DFT results

At the r2SCAN+rVV10 level, a vacuum-separated ZrO2 (011) slab containing 8 cation planes and constructed from the non-centrosymmetric orthorhombic structure (space group Pca2_1) (polar axis c, with 1 × (O added as a peroxide) on each face per 38 Å² cell, faces named by its polarization as cut) (remark: not checked against measurements; the film left that phase as it relaxed, and what it became depends on the search) shows a mean bond length of O bound to 3 cations (at the polarization's negative face) of 2.12 Å, a mean Bader charge of O bound to 3 cations (at the polarization's negative face) of -1.30 e, a mean bond length of peroxide O bound to 2 cations (at the polarization's negative face) of 2.22 Å and a mean Bader charge of peroxide O bound to 2 cations (at the polarization's negative face) of -0.69 e. According to r2SCAN+rVV10, a vacuum-separated Hf0.5Zr0.5O2 (110) slab containing 8 cation planes and constructed from the non-centrosymmetric orthorhombic structure (space group Pca2_1) (polar c axis, layer-by-layer Hf/Zr ordering, 4 adsorbed H2O per face per 37 Å² surface unit cell) (remark: not checked against measurements) has a mean bond length of O bound to 3 cations (at the surface) of 2.09 Å, a mean Bader charge of O bound to 3 cations (at the surface) of -1.31 e, a mean bond length of OH bound to 1 cation (at the surface) of 2.12 Å, a mean Bader charge of OH bound to 1 cation (at the surface) of -0.69 e, a mean bond length of OH bound to 2 cations (at the surface) of 2.19 Å and a mean Bader charge of OH bound to 2 cations (at the surface) of -0.70 e. At the r2SCAN+rVV10 level, a cubic-derived (Fm-3m) HfO2 (111) film with 5 layers of metal ions and vacuum on both sides (surface loading of 4 H2O for every 44 Å² of each face) (remark: not checked against measurements; the film left that phase as it relaxed, and what it became depends on the search; some molecules are loosely bound and turn easily; sensitive to the arrangement of H) shows a mean bond length of O bound to 3 cations (at the face with the lower vacuum level) of 2.11 Å, a mean Bader charge of O bound to 3 cations (at the face with the lower vacuum level) of -1.32 e, a mean bond length of O bound to 4 cations (at the face with the lower vacuum level) of 2.18 Å, a mean Bader charge of O bound to 4 cations (at the face with the lower vacuum level) of -1.34 e, a mean bond length of OH bound to 1 cation (at the face with the lower vacuum level) of 2.14 Å and a mean Bader charge of OH bound to 1 cation (at the face with the lower vacuum level) of -0.69 e. At the r2SCAN+rVV10 level, a free-standing α-Ga2O3(01-12) thin film (corundum, R-3c, 7 cation layers) (clean slab, indexed to a 5.0 × 5.0 × 13.4 Å bulk cell) (remark: not checked against measurements) shows a mean bond length of O bound to 3 cations (at the face with the lower vacuum level) of 1.94 Å, a mean Bader charge of O bound to 3 cations (at the face with the lower vacuum level) of -1.26 e, a mean bond length of O bound to 4 cations (at the face with the lower vacuum level) of 2.02 Å and a mean Bader charge of O bound to 4 cations (at the face with the lower vacuum level) of -1.29 e.